DFT results

Formula  Space group  Case  Theory  Remark  Result
isolated neutral Sc–Mn atom pair  -  lowest electronic state found, head-on collision, vs. center-of-mass energy  scalar-relativistic MP2  not checked against measurements; less sure, as one determinant describes the pair poorly; far from CCSD(T), as second order isn't enough  apsis of the collision at 1 eV 1.358 angstrom; apsis of the collision at 3 eV 1.320 angstrom
isolated neutral Ti–Xe atom pair  -  lowest electronic state found, head-on collision, vs. center-of-mass energy  scalar-relativistic PBE0  not checked against measurements  apsis of the collision at 1 eV 2.418 angstrom; apsis of the collision at 3 eV 2.137 angstrom; apsis of the collision at 10 eV 1.808 angstrom; apsis of the collision at 30 eV 1.498 angstrom; apsis of the collision at 100 eV 1.159 angstrom; apsis of the collision at 300 eV 0.878 angstrom
bare amorphous HfO2 surface  -  reaction Hf(OCH3)3* + CH3OH(g) → Hf(OCH3)4* + H* (on O) at a top Hf atom (originally bonded to 5 O), surface area of 1.19 nm² per cell  ωB97M-V//r2SCAN+rVV10  not checked against measurements; a state may be metastable; one patch of a glass that a learned potential made  reaction energy of ligand uptake -0.63 eV
amorphous phase of InGaZnO4 (270 K/ps quench)  -  Zn atom (bonded to 4 O; 3.58 Å from the defect) at an O vacancy holding one H (charge -1; as H on metal; the missing O was bonded to 2 In, 1 Ga and 1 Zn; nearest metals Zn at 1.8 Å, In at 1.8 Å, Ga at 1.9 Å, In at 2.7 Å and Ga at 3.3 Å)  HSE06 on r2SCAN geometries  such values missed their lab check; a learned potential made the glass; it may ionize in a larger cell; metals trap two of the electrons, and in HSE06 such forms are almost never as stable as charge +1; includes a lasting rearrangement of the glass  ⁶⁷Zn quadrupole coupling constant (C_Q) 34.5 MHz
substrate-free ZrO2 film 8 cation layers thick, cut parallel to the (011) plane of the antipolar Pbca crystal  -  Miller indices referred to a 10.1 × 5.3 × 5.1 Å cell, 3 H2O adsorbed per 74 Å² surface cell on each side  r2SCAN+rVV10  not checked against measurements; sensitive to the arrangement of H  average M–O_3c bond length at the lower-vacuum-level surface 2.13 angstrom; avg. O Bader charge (bound to 3 cations, lower-E_vac face) -1.32 e; mean bond distance of OH attached to 1 cation on the side with the lower vacuum level 1.99 angstrom; average OH Bader charge on the termination with the lower vacuum level (species bound to 1 cation) -0.67 e; mean bond length of OH with 2 nearest-neighbour cations at the face of lower vacuum energy 2.18 angstrom; avg. Bader charge of 2-fold cation-coordinated OH on the slab face with lower E_vac -0.70 e
4H-SiC(11-20):H surface  -  neutral Sn atom on Si's site, in-plane supercell area of 1.07 nm²  HSE06-D3(BJ)//r2SCAN+rVV10  its k-points omit Γ, so the gap may be too wide  theoretical gap of the thin slab with its surface states (with Sn in the fifth atomic layer) 4.10 eV; highest occupied level of the slab (with Sn in the fifth atomic layer, relative to vacuum) -5.80 eV; lowest unoccupied level of the slab (with Sn in the fifth atomic layer, relative to vacuum) -1.70 eV
TaN  P-6m2  randomly distributed substitutional H on N sites, 6% of N sites, equivalent to 2.9 per 100 total lattice sites  DFT-PBEsol  -  minimum interatomic distance r_min for H-H pairs 3.78 angstrom; closest H···N contact 2.44 angstrom; closest H···Ta contact 1.98 angstrom; minimum interatomic distance r_min for N-N pairs 2.85 angstrom; closest N···Ta contact 2.18 angstrom; minimum interatomic distance r_min for Ta-Ta pairs 2.82 angstrom
reaction CO* → C* + O* on Ru/Si-terminated CsCl-type RuSi(110)  -  -  harmonic transition-state theory on r2SCAN+rVV10//rev-vdW-DF2  the same calculation in rev-vdW-DF2 missed its lab check on barriers; a much lower path may exist  log10 of the forward rate constant in s⁻¹ at 200 °C -17.9; log10 of the forward rate constant in s⁻¹ at 300 °C -12.6; log10 of the forward rate constant in s⁻¹ at 400 °C -9.0; 300 °C reverse rate constant per site at unit coverages, log10(k/s⁻¹) -4.6; reactive sticking coefficient at 300 °C (log10) -12.5